r²SCAN+rVV10 gives silicon dangling bond with two Si neighbors and one O neighbor, near the interface between Si(001) and Al₂O₃ (0.6 Å into the Si from interface 2, the lower (001) face of Si against Al2O3, total charge 0, reaction: Si-H + H′2 → Si-H′ + HH′) (remark: one path at one site in one model; the same calculation in HSE06 missed its lab check) an IS energy vs. isolated neutral passivated site + H₂(g) of 0.08 eV, an energy of the activated complex (ref. charge-neutral passivated site alone and free H₂) of 2.04 eV and a product-state energy referenced to the isolated neutral passivated defect and gaseous H₂ of 0.07 eV.